Calculated properties

tetragonal germanium oxide by PBEsol (remark: doubtful: it includes the strain energy of another functional's geometry) -> energy relative to the P3221 structure -141.3 meV/atom
sulphur in Pbam, no. 55 by PBE (remark: doubtful: it includes the strain energy of another functional's geometry) -> energy relative to the P3221 structure 284.1 meV/atom
Se in P3121 by B3LYP (remark: doubtful: it includes the strain energy of another functional's geometry) -> energy relative to the P3221 structure 0.20 meV/atom
low cristobalite (silicon dioxide) by r2SCAN (remark: doubtful: it includes the strain energy of another functional's geometry) -> energy relative to the P3221 structure 8.81 meV/atom
HgTe in P63/mmc by WC (remark: doubtful: it includes the strain energy of another functional's geometry) -> energy relative to the P3221 structure 107.6 meV/atom
fluorite-type SnO2 in Fm-3m by r2SCAN (remark: doubtful) -> energy relative to the P3221 structure -150.9 meV/atom